First-principles data

[r2SCAN+D3(BJ)-ATM] Cd2SiO4(001) [Fddd], t_film = 14.8 Å: electron affinity = 5.1 eV